{"compound": "RbAlHf2S5O", "space_group": "Amm2", "method": "LDA", "remark": "doubtful", "average electron effective mass [m₀]": 0.55}
{"compound": "CaMgO4", "space_group": "P21/c", "method": "PBEsol", "remark": "doubtful", "average electron effective mass [m₀]": 1.94}
{"compound": "As2Se3", "space_group": "C2/m", "system": "two-dimensional (2D) nanosheet, 2-layer stack", "method": "PBE+D3(BJ)", "average electron effective mass [m₀]": 0.13}
{"compound": "InGa3P3As", "space_group": "P1", "method": "LDA", "average electron effective mass [m₀]": 0.06}
{"compound": "Ca2PbTiO6", "space_group": "I4/m", "method": "PBEsol", "average electron effective mass [m₀]": 0.42}
{"compound": "LaY5Nb2O14", "space_group": "C2/m", "method": "PBE", "remark": "doubtful", "average electron effective mass [m₀]": 1.89}
{"compound": "InGaSSe", "space_group": "P63mc", "method": "rVV10", "average electron effective mass [m₀]": 0.10}
{"compound": "ordered Mg0.125Cd0.125Zn0.75O", "space_group": "Cm", "method": "PBEsol", "average electron effective mass [m₀]": 0.15}